Simulation summary

[DFT (r2SCAN)] GaMoRu₂ (space group Fm-3m, no. 225): net magnetic moment μ = 0.0 μB per atom
[r²SCAN+rVV10] AgAlO2 (space group P63/mmc): shear modulus G = 63 GPa, Young's modulus = 170 GPa
[DFT (r2SCAN)] Bi₃PaBa₂ (space group Fddd, no. 70): relative volume change on filling with nitrogen = 0.0 %, mean nitrogen binding energy at interstitial sites = 1.31 eV, energy of the N-filled structure relative to competing phases = 276 meV per atom
[PBEsol+DMFT at 600 K with a fixed double counting] Mn₅GeSi₂ (space group Amm2, no. 38): magnetic-ion character at the poorer band edge in DMFT, set to 0 if gapless or if a wide band determines the gap = 0.00 %, DMFT lasting moment m averaged over the Mn sites = 2.28 μ_B